According to r²SCAN with HSE06 band edges, a Cr atom occupying an Al lattice site in monoclinic Al7BN8 in No. 8 (an ordered alloy, on the 4b site with 4 N neighbours at a mean 1.90 Å) (remark: such peaks were too low in GaN; this method missed its lab check on levels) has an emission maximum assuming radiative hole capture by a center of charge 0 of 1.72 eV.